Calculated properties

Task: estimate the r²SCAN+U result for Ti2CoSrO6 (R3).
Answer: heat of formation -2.90 eV per atom

Task: estimate the r²SCAN with independent particles and G0W0's gap, at long wavelengths result for SrBaAsI (R3m) (gap: G0W0, wavelength: 450, thickness: 500).
Answer: static refractive index in the independent-particle approximation 2.25 and static birefringence Δn (IPA) 0.013

Task: estimate the DFT-r2SCAN result for NiCoO5P (C2/c).
Answer: heat of formation -1.75 eV per atom

Q: What does r²SCAN+D4 give for POCl5 (P1)?
A: The magnetic moment is 0.00 μ_B/atom.

Q: What does DFT-r2SCAN give for BaPbF4 (I41/amd)?
A: The mass per unit volume is 6.29 g/cm^3, the energy relative to competing phases is 5 meV per atom and the cohesive energy (E_coh) is 4.76 eV per atom.

Task: estimate the DFT-r2SCAN result for YMgRuH6 (F-43m).
Answer: heat of formation -0.47 eV per atom

Q: What does vdW-DF-cx give for PbSbO2I (Cmcm)?
A: The mass per unit volume is 7.57 g/cm^3 and the energy relative to competing phases is -62 meV per atom.

Q: What does DFT-r2SCAN give for TlAg3O3 (C2/c)?
A: The magnetic moment is 0.00 μ_B/atom.